Computed values

PBEsol ΔSCF on r2SCAN+rVV10 geometries run on α-cristobalite SiO2(101) with 4.9 single silanols per nm², C atom (in C8H19HfN2O2; bonded to 3 H and C; C-C 1.49 Å) of the adsorbed product of the step O-Hf(NEtMe)3* + AcOH → O-Hf(NEtMe)2(OAc)* + HNEtMe (earlier: Hf(NEtMe)4 binds at O-H and loses NEtMe as HNEtMe), coverage 0.61 per nm² (remark: not checked against measurements; the product may have lower forms) finished: C 1s XPS chemical shift referenced to the C atom bonded to C and 3 H in the free AcOH molecule = -0.53 eV
r2SCAN+rVV10 run on β-Si3N4(0001) slab capped with 6.0 OH/nm² and 6.0 NH/nm², etch step (*N)2(*NH)Si(OH) + H2O(g) → (*N)(*NH)Si(OH)2 + *NH (H2O breaking the Si-N back bond (to *N), with a neighbouring group of the surface as the proton's relay), periodic slab with a lateral area of 1.50 nm² (remark: the surface is metastable, as it has a lower form) finished: new Si-O bond length in the product = 1.65 angstrom, new O-H bond length in the product = 0.96 angstrom, new N-H bond length in the product = 1.01 angstrom
one-shot HSE06 on r2SCAN+rVV10 orbitals and geometries run on M-phase (P21/c) Hf0.5Zr0.5O2 (110) film with 8 layers of metal ions and vacuum on both sides, alternating Hf and Zr planes, 1 O per surface per 38 Å² cell replaced by 2 Cl each (remark: this method missed its lab check; the k-mesh can miss a band edge) finished: bulk-based ionization potential (IP) of the surface with higher E_vac = 9.63 eV, ionisation potential from the bulk valence band maximum at the lower-vacuum-level face = 9.49 eV
r2SCAN+rVV10 on rescaled r2SCAN geometries run on TiSi2 in Fddd, I trapped at a vacancy of Si, I next to 5 Ti and 9 Si, including the vacancy's formation, I taken from I2 gas, removed Si referred to the pure element (remark: not checked against measurements) finished: solution energy without ZPE correction = 2.40 eV, dissolution energy with r2SCAN zero-point correction = 2.43 eV
r²SCAN run on amorphous oxide of Ga and Zn in the atomic ratio 2:1, Ga atom (bonded to 4 O; 3.68 Å from the defect) at interstitial H (charge +1; as a hydroxyl; nearest metals Ga at 2.3 Å, Ga at 2.6 Å, Ga at 2.7 Å, Ga at 3.1 Å and Ga at 3.3 Å) (remark: such values missed their lab check; a learned potential made the glass; includes a lasting rearrangement of the glass) finished: ⁷¹Ga quadrupole coupling constant (C_Q) = -11.7 MHz, η (EFG) = 0.85
HSE06 on r2SCAN geometries run on amorphous In-Ga-Zn-O (In:Ga:Zn = 2:1:3), In atom (bonded to 5 O; to 6 O without the defect; 3.37 Å from the defect) at interstitial H (charge -1; as H on metal; nearest metals Zn at 1.7 Å, Zn at 1.7 Å, Zn at 2.6 Å, Zn at 2.7 Å and Zn at 3.0 Å) (remark: such values missed their lab check, which had only other elements; a learned potential made the glass; usually not the lowest form at this charge; includes a lasting rearrangement of the glass) finished: ¹¹⁵In C_Q = 229 MHz
RPBE//r2SCAN+rVV10 run on HfF4(100), reaction Hf* + 4 F* + 2 H2O(g) → Hf vacancy + HfF2(OH)2(g) + 2 HF(g) at a top Hf atom (originally bonded to 6 F), lateral cell area of 1.52 nm² (remark: r2SCAN+rVV10 missed its lab check on which materials etch) finished: net reaction energy per atom removed = 1.92 eV
GGA-PBEsol run on orthorhombic antipolar HfO2 (space group No. 61, Pbca) containing yttrium on 6.25% of its cation sites and charge-balancing oxygen vacancies on 1.56% of its O sites, polar-phase (001) in-plane lattice, ε_∥ = -3%, this phase in its lowest-energy epitaxial orientation, single quasirandom Hf30Y2O63 supercell (remark: not checked against measurements) finished: smallest of the three pseudocubic lattice parameters = 4.882 angstrom, b_pc (a_pc ≤ b_pc ≤ c_pc) = 5.084 angstrom, largest of the three pseudocubic cell lengths = 5.286 angstrom